Q: What does GW (G₀W₀@PBE) give for GeSi$_2$O$_6$ in C2?
A: The computed direct band gap is 7.902 eV.

Task: estimate the HSE06@PBE result for InHfN$_2$F in P$\bar{6}$m2.
Answer: computed energy gap 1.50 eV